DFT results

[HISS] BaY3Ru (Pmma), (001) surface, 13.3 Å film: N(E) within ~0.2 eV of EF = 0.888 states/eV per atom